- CaLaAuSi3 [Amm2], -1.5% (001) biaxial strain: LDA atomic volume 20.5 A^3/atom
- NiSi2 [I4/mmm]: PBEsol density 5.102 g/cc, average distance from each atom to its closest neighbor 2.318 Å, cell parameter a 3.273 Å, lattice parameter c 6.980 Å, shortest Ni–X distance (X any atom) 2.318 Å; vs measured: NiSi2 (Fm-3m): density 4.83 g/cm³
- GaPO4 [I-4]: BLYP (remark: doubtful) directionally averaged hole effective mass (harmonic mean) 6.017 m_0
- ordered Hf0.25Ti0.75Si [Pm], under uniaxial strain of -1.2% in the [001] direction: MACE-MPA-0 (machine-learned potential) atomic volume 15.3 A^3/atom
- CdHgSeTe [P3m1], -1.5% [0001] uniaxial strain, lateral dimensions fixed: PBE+D3(BJ) strain energy per atom 1.570 meV atom⁻¹, uniaxial tensile stress (negative in compression) -1.089 GPa
- CaCr2As2O10 [Fddd]: PBE+U maximum site-projected spin moment 2.550 μB
- ScInN2 [R-3m], -1.2% biaxial strain in the (0001) plane: PBE atomic volume 12.0 A^3/atom
- GeSi3O8 [Cmmm], -0.75% uniaxial strain along [010]: rigid-ion Morse (force field) atomic volume 8.6 A^3/atom